Calculated properties

Crystal, Space group, System, Method, Result
Cu3Si, I4/mmm, "(112) surface, ending in Cu3Si over Cu3Si", r²SCAN, outer atoms move out from slab middle (Cu) 0.03 Å; outer atoms move out from slab middle (Si) 0.04 Å
Ni(N2H5)2(SO4)2, P-1, "(100) slab, terminated by O (out of SO2), with H, SO (out of SO2) and O beneath", r2SCAN+U+rVV10, outer atoms move out from slab middle (O) -0.42 Å
Sb2S3, C2/m, "(100) slab, S-terminated, with SbS beneath", r2SCAN+rVV10, outer atoms move out from slab middle (S) -0.07 Å
α-Sr2Cu(BO3)2, -, "(21-1) slab, terminated by O (out of BO2), with O (out of BO), B (out of BO), BO (out of BO2) and Sr2O2 beneath", r²SCAN, outer atoms move out from slab middle (O) -1.33 Å
Pt3Pb2Se2, Cmcm, "(110) slab, Se-terminated, with Pb beneath", r²SCAN, outer atoms move out from slab middle (Se) -0.09 Å
Li4Ba3Bi4, Immm, "(121) slab, Li-terminated, with Bi beneath", r2SCAN+rVV10, outer atoms move out from slab middle (Li) -0.16 Å
Ta2O5, C2/m, "(100) slab, O-terminated, with TaO beneath", r²SCAN, outer atoms move out from slab middle (O) -0.16 Å
delta′-Ti2N, -, "(001) slab, Ti-terminated, with N beneath", r²SCAN, outer atoms move out from slab middle (Ti) -0.25 Å
A15 Nb3Ir, -, "(111) slab, terminated by half a layer of Ir, with 3 Nb beneath", r²SCAN, outer atoms move out from slab middle (Ir) -0.42 Å
Ba2Sc2(B2O5)(BO3)2, C2/c, "(101) slab, terminated by half a layer of ScO2, with BO beneath", r²SCAN, outer atoms move out from slab middle (Sc) -0.32 Å
Cu2V2O7, Fdd2, "(010) surface, ending in O over CuO", r²SCAN, outer atoms move out from slab middle (O) -0.05 Å
BaAuSbTe3, P21/m, "(10-1) surface, ending in Ba over Te", r2SCAN+rVV10, outer atoms move out from slab middle (Ba) -0.41 Å